Pt₄CrY₂Ge₃ (P-4m2) by r²SCAN => K_0 141 GPa
lithium orthothiostannate (Pnma) by r²SCAN => K_0 33 GPa